First-principles data

| Formula | Method | Remark | ΔE$_{rxn}$ (species adsorbed separately) [eV] |
|---|---|---|---|
| ligand-dissociation step Ru(cyclo[CCHCHCHCHCH])* ⟶ Ru* + cyclo[CCHCHCHCHCH]* at the Ru(10-15) surface | optB88-vdW//rev-vdW-DF2 | this method puts whole depositions too far uphill | -0.04 |